amorphous In-Ga-Zn-O (In:Ga:Zn = 2:1:3), Zn atom (bonded to 4 O; 3.75 Å from the defect) at an O vacancy (charge 0; the missing O was bonded to 2 In and 2 Zn; nearest metals In at 1.3 Å, Zn at 2.1 Å, In at 2.4 Å, Zn at 3.1 Å and Zn at 3.1 Å) by r²SCAN (remark: not checked against measurements; a learned potential made the glass; with the core hole its sign may differ) -> initial-state chemical shift of the Zn 1s binding energy from its mean in the defect-free film 0.07 eV, initial-state ΔBE(Zn 1s) vs. the same atom without the defect 0.08 eV
wurtzite GaN, B-Fe pair (BGa–FeGa), charge 0, spin 5/2, about C1 symmetry, nucleus: Fe with 4 N at 1.95 to 2.02 Å, part of the defect and with the most spin by HSE (remark: transition-metal guests' couplings missed their lab check; the orbital term is left out, and may be large) -> principal value of A(⁵⁷Fe) closest to zero -15.1 MHz, intermediate-magnitude eigenvalue of the iron-57 hyperfine A-tensor -15.2 MHz, largest-magnitude principal component of A(⁵⁷Fe) -15.7 MHz, core polarisation contribution to the ⁵⁷Fe Fermi contact coupling -27.4 MHz
transition state for N diffusion into Si/Ti-terminated TiSi(210), axes b < c < a, the most weakly bound atom of an adsorbed layer of 10.3 N atoms/nm² (10 per cell), with the others left on the surface, between its most stable site up to 2.15 Å deep and that 2.15 to 4.3 Å deep by rev-vdW-DF2 (remark: the layer reconstructs the surface, and other reconstructions may be lower) -> vibrational wavenumber of N in the frozen host (lower of two modes normal to the path) 534 1/cm, upper transverse-mode frequency of nitrogen in the rigid-lattice approximation 650 1/cm
hafnon (HfSiO4), La-vacancy pair (LaHf–VO), charge -2, spin 1/2, about Cs symmetry, nucleus: La with 7 O at 2.32 to 2.62 Å, part of the defect, 3.41 Å from the atom with the most spin by PBEsol on HSE06 geometries -> site spin magnetisation (Voronoi-cell integration) 0.186 electrons
amorphous In-Ga-Zn oxide (In:Ga:Zn = 4:1:1), hydroxyl's H at an O vacancy holding two H (charge +2) by LAK on r²SCAN geometries (remark: such values missed their lab check, which had only other elements; a learned potential made the glass; some sites aren't minima in HSE06; some sites include a lasting rearrangement of the glass) -> avg. absolute ²H QCC (C_Q, 7 sites) 0.233 MHz, magnitude of the ²H NQCC C_Q, lowest of 7 sites 0.161 MHz, ²H nuclear quadrupole coupling constant C_Q (absolute value, maximum over 7 sites) 0.301 MHz, 1σ width of the distribution of ²H quadrupolar coupling (C_Q) magnitudes over 7 sites 0.052 MHz
otherwise clean InN(10-10) surface, reaction CH3* + H* → CH4(g) (recombinative desorption) at two bonded surface atoms (In-CH3 and N-H), 1.61 nm² supercell by transition-state theory on r²SCAN+rVV10 (remark: this method missed its lab check on barriers) -> log10(k/s⁻¹) at 400 °C -3.8, log10(k/s⁻¹) at 550 °C -0.7, log10(k/s⁻¹) at 700 °C 1.4
bare Ru(0001), band of the C-H stretch of CH3 bonded to C (the higher in wavenumber of 2 such; one mode per cell) at the reacting site after the step AlMe2(OiPr) → AlMe(OiPr)* + Me*, 1.0 nm² cell by GGA-PBEsol (remark: not checked against measurements; the product may have lower forms) -> out-of-plane IR intensity per cell 8.0 km/mol
the second transition state in the aqueous cleavage of the Si-C bond of SiF3-CH2OH (a cluster model of a low-k film, as made or after a plasma) by OH⁻, 3 further explicit waters, etchant at 1 mol/L, associative path; at this point: Si-O forms, Si-C breaks and H transfer by B3LYP-D4/C-PCM -> length of the Si–C bond to the leaving group 2.265 Å, absolute value of the imaginary frequency 1497 1/cm, length of the forming Si–O bond 1.854 Å, ∠(incoming group···central atom–leaving group) 77 degrees
Si-O scission by OH⁻(aq) in SiF3-OSn(OH)3 (Sn silicate cluster), extra explicit waters: 3, etchant: 1 M, mechanism: associative by ωB97M-V/SMD//B3LYP-D4 (remark: this method missed its lab check; includes the metal's uptake of water; the metal may hold too few waters; forms with a further bridge, which can be much lower, were left out) -> relative Gibbs energy of the pre-reactive complex (25 °C, separated reactants as zero) -108.0 kJ mol⁻¹, Gibbs free energy of the first transition state (Si-O bond formation and H transfer) relative to the separated reactants at 25 °C -87.7 kJ mol⁻¹, free-energy difference at 25 °C (first intermediate, an adduct, minus separated reactants) -106.7 kJ mol⁻¹, Gibbs free energy change from the isolated reactants to the second transition state (involving 2 H transfers) at 25 °C -77.5 kJ mol⁻¹, Gibbs free energy of the second intermediate (adduct) relative to the separated reactants at 25 °C -101.8 kJ mol⁻¹, ΔG(isolated reactants → TS3) at 25 °C with the Si-O bond forming in TS3 -85.6 kJ mol⁻¹
wurtzite AlN [P6_3mc], B-Hf pair (BAl–HfAl), q = +1, point group C1 by PBEsol at r²SCAN's lattice -> interatomic distance d_B–N from the defect B, averaged over 4 adjacent N atoms 1.657 Å
bare monoclinic HfO2(001), ordered monolayer of the carboxylic acid C7H5F9O2 (R-COOH → RCOO* + H*, R = 1H,1H,2H,2H-perfluorohexyl, H* on a surface anion), 2.53 molecules per nm², 2 per cell by BEEF-vdW on rev-vdW-DF2 geometries (remark: this kind of calculation missed its lab check; such changes were mostly too negative; the surface may rebuild to a lower form; includes a rearrangement of the surface) -> WF shift vs. uncoated substrate (flat-band vacuum-level step) -1.23 eV
gaseous HfCl3(hmds), name: (bis(trimethylsilyl)amido)trichlorohafnium by ωB97M-V//ωB97X-D3(BJ) (remark: not checked against measurements) -> first vertical ionization energy 9.39 eV, AIE 8.77 eV, EA_vert 0.16 eV, adiabatic electron affinity 0.91 eV, vertical photodetachment energy of the anion 1.90 eV
interstitial H near the interface of amorphous SiO2 on β-Ga2O3(010), 1.6 Å into the amorphous SiO2 from interface 2, bonded to 1 O at charge +1, bonded to 1 Ga at charge -1 by HSE (remark: one site in one model; shallow levels aren't counted; its depth differs with its charge) -> preferred charge state for Fermi level at VBM (β-Ga2O3) 1 e, favoured charge state q at E_F = E_CBM of β-Ga2O3 -1 e
encounter complex in the gas-phase protolytic reaction of NbCl5 with PH3 yielding Nb(PH2)Cl4 and HCl, spin singlet by ωB97M-V//ωB97X-D3(BJ) (remark: not checked against measurements) -> enthalpy relative to the separated reactants at 298 K -54.9 kJ mol⁻¹
amorphous gallium zinc oxide with an atomic Ga:Zn ratio of 2:1, Ga atom (neighbours O at 1.77, 1.80 and 1.83 Å; nearest metal Ga at 3.09 Å; 1.73 Å from the defect) at an O vacancy (charge +1; the missing O was bonded to 2 Ga and 1 Zn; nearest metals Ga at 1.7 Å, Ga at 1.7 Å, Zn at 2.1 Å, Zn at 3.6 Å and Zn at 3.8 Å) by HSE06 on r²SCAN geometries (remark: not checked against measurements; a learned potential made the glass; this method's Ga and In couplings were 30 to 70% too small in two measured radicals; the isotropic part lacks core polarization; this form is never the stable one in HSE06) -> ⁶⁹Ga isotropic hyperfine coupling constant 334 MHz, smallest-magnitude principal value of the ⁶⁹Ga hyperfine tensor 296 MHz, intermediate-magnitude principal value of the ⁶⁹Ga hyperfine tensor 300 MHz, gallium-69 principal hyperfine parameter A of largest magnitude 406 MHz
CH3Br on the Sc/Si-terminated ScSi(010) surface (c < a < b setting) by rev-vdW-DF2 (remark: this method missed its lab check) -> adsorption energy E_ads (negative = bound) -0.73 eV, formation energy (gas-phase references: CH4, HBr, H2) 0.03 eV
H_i defect in amorphous In-Ga-Sn-Zn oxide (In:Ga:Sn:Zn = 2:1:1:2), simulation cell of 145 atoms, sample ID 3 by r²SCAN + transition-state theory (remark: a learned potential made the glass; the activation energy is too high, to judge by measurements on In-Ga-Zn oxides) -> log10 D (cm²/s) at 100 °C, q = +1 -14.2, log10 D (cm²/s) at 200 °C, q = +1 -11.6, log10 D (cm²/s) at 300 °C, q = +1 -9.9, log10 D (cm²/s) at 400 °C, q = +1 -8.7
amorphous Ga2O3 (a-Ga2O3), O atom (bonded to 3 Ga; 2.23 Å from the defect) at interstitial H (charge -1; as H on metal; nearest metals Ga at 1.5 Å, Ga at 2.6 Å, Ga at 2.6 Å, Ga at 2.7 Å and Ga at 3.4 Å) by LAK on r²SCAN geometries (remark: such values missed their lab check; a learned potential made the glass; usually not the lowest form at this charge) -> ¹⁷O C_Q 4.74 MHz
amorphous indium zinc oxide with an atomic In:Zn ratio of 2:1, 10 non-hydroxyl O atoms (those within 4 Å of the defect) at interstitial H (charge -1; as a hydroxyl; nearest metals In at 2.5 Å, Zn at 2.5 Å, In at 2.6 Å, In at 2.7 Å and In at 3.0 Å) by r²SCAN (remark: not checked against measurements; a learned potential made the glass; it may ionize in a larger cell; metals trap two of the electrons, and in HSE06 such forms are almost never as stable as charge +1; without the cell's charged background, about 0.2 eV higher per unit of positive charge) -> average initial-state O 1s core-level binding energy shift relative to the same atoms in the defect-free structure -0.02 eV
an N vacancy with added 2 F near the interface of Al2O3 on Al0.25Ga0.75N(0001), 1.5 Å into the Al0.25Ga0.75N from interface 1, the Ga face, (0001), of Al0.25Ga0.75N against Al2O3 by r²SCAN (remark: one site in one model; the defect moves or rebonds away from this site; not checked against measurements) -> total binding energy with respect to 2 isolated F atoms (positive = stable), with the charge state held at +2 7.12 eV, dissociation energy into 2 free F atoms, Fermi level at the CBM of Al0.25Ga0.75N 9.83 eV
Ti on Si's site near the interface of pseudomorphic Si0.75Ge0.25 on Si(001), 2.1 Å into the Si0.75Ge0.25 from interface 1, at a site bonded to 4 Si, Fermi level at the VBM of Si0.75Ge0.25, against hcp Ti and Si by HISS (remark: one site in one model; a hybrid's energy for a metal is a doubtful reference; not checked against measurements) -> E^f (q = 0) 2.01 eV, E^f (q = -1) 2.66 eV
MFM capacitor at 0 V (ferroelectric: Pca21 Hf0.5Zr0.5O2 (111), both electrodes: Rh (111)), 6 cation planes thick, ordered alloy, fcc Rh strained to fit the film, abrupt single-domain model, polarization counted from cubic fluorite, polarized from bottom to top, with one O vacancy just above cation plane 4 from the bottom (by its place in the cubic fluorite), on a site that is fourfold in the bulk, one per 45 Å², neutral cell by r²SCAN+rVV10 (remark: not checked against measurements) -> distance from the removed atom's site to the nearest zirconium after ionic relaxation 2.15 Å, distance from the removed atom's site to the nearest oxygen after ionic relaxation 2.41 Å, distance from the removed atom's site to the nearest hafnium after ionic relaxation 2.24 Å
AlSb (F-43m) with Si on 3.12% of the Sb sites (5.4×10²⁰ cm⁻³), periodic array of neutral dopants, at the undoped r2SCAN+rVV10 lattice, no spin-orbit coupling by r²SCAN (remark: not checked against measurements) -> number of mobile holes per impurity atom 1
cubic Sc2O3, Al-vacancy pair (AlSc–VO), ground-state configuration in each charge state by r²SCAN (remark: not checked against measurements) -> relaxation volume for q = +2, E_F at the VBM -5.0 Å³, ΔV_rel (q = +2, E_F = E_C) -2.3 Å³, lowest (most negative or least positive) strain derivative of the formation energy among defect orientations, (001) biaxial tension, charge state +2, Fermi level at the valence band maximum 50 meV/%, maximum dE_f/dε over defect orientations for biaxial tensile strain in the (001) plane, q = +2, E_F at the VBM 72 meV/%, dE_f/dε for uniaxial stress ∥ [110] (ε > 0 in tension, q = +2, E_F = E_VBM, min. over orientations) -26 meV/%, upper limit over orientations of the formation energy vs. tensile strain slope, uniaxial stress along [110], charge +2, Fermi energy at the valence band edge 76 meV/%
diamond-cubic Ge [Fd-3m], N-vacancy pair (NGe–VGe), at the measured lattice, charge 0, spin 1/2, about Cs symmetry, nucleus: Ge with 4 Ge at 2.44 to 2.47 Å, 4.17 Å from the atom with the most spin, mean of 2 alike by HSE (remark: probably depends on the cell's size; sensitive to the k-mesh) -> site spin magnetisation (Voronoi-cell integration) 0.038 electrons, local s-channel spin population (PAW-sphere projection) 0.003 electrons, local p-channel spin population (PAW-sphere projection) 0.021 electrons, integrated d spin density inside the atomic PAW sphere 0.001 electrons
the gas-phase insertion Ti(N(CH3)2)2Cl2 + SiF2 → Ti(N(CH3)2)2(SiClF2)Cl by r²SCAN-D4//ωB97X-D3(BJ) (remark: the same calculation in ωB97M-V missed its lab check on activation energies; a lower saddle may exist) -> activation enthalpy at 298 K relative to the separated reactants on the singlet surface -35.5 kJ mol⁻¹
gaseous Fe(CO)4(NCMe), name: (acetonitrile)tetracarbonyliron by binary-encounter-Bethe (BEB) theory on G0W0 levels//ωB97X-D3(BJ) (remark: not checked against measurements) -> peak value of the total electron ionisation cross-section Q_ion 23.2 Å², electron energy at the peak of the ionisation cross section 92 eV
6-cation-layer rutile (P42/mnm) TiO2(110) slab in vacuum, p(2×1), clean surfaces, 1 Sr on Ti sites plus 1 O vacancy per 38 Å², dopants one cation layer below the surface by LDA on r²SCAN+rVV10 geometries (remark: not checked against measurements) -> solution energy (taking up rock-salt SrO and giving off rutile TiO2) 0.693 eV per Sr, vacuum-level offset of the doped film minus that of the undoped film (dopant-side face relative to the opposite face) 0.32 eV
Ta [Im-3m], Li diffusing interstitially by PBEsol on r²SCAN geometries (remark: not checked against measurements; too small to resolve in some methods; activation energies built on it missed their lab check) -> barrier to long-range 3D migration -0.01 eV
zinc-blende GaP [F-43m], Cu on Ga's site, net spin 1 μB at charge -1 and 0 μB at charge -2 by DD-r²SCAN (remark: such barriers missed their lab check, and real ones can be far lower) -> Marcus barrier for valence-band hole capture by the -2 charge state 1.10 eV
c-BN, vanadium-for-B substitution, charge 0, spin 1, about Td symmetry, nucleus: B with 4 N at 1.56 Å, 3.61 Å from the atom with the most spin, mean of 6 alike by HSE -> C_Q(¹¹B) -0.05 MHz, site spin magnetisation (Voronoi-cell integration) 0.000 electrons
amorphous indium gallium oxide with an atomic In:Ga ratio of 1:5, In atom (bonded to 5 O; 3.52 Å from the defect) at an O vacancy with one H 4.1 Å away (charge +1; as H on metal; the missing O was bonded to 3 Ga; the metals nearest to the vacant site are Ga at 2.2 Å, Ga at 2.6 Å, Ga at 2.9 Å, Ga at 3.1 Å and Ga at 3.1 Å) by HSE06 on r²SCAN geometries (remark: such values missed their lab check, which had only other elements; a learned potential made the glass) -> ¹¹⁵In quadrupolar coupling constant C_Q 94 MHz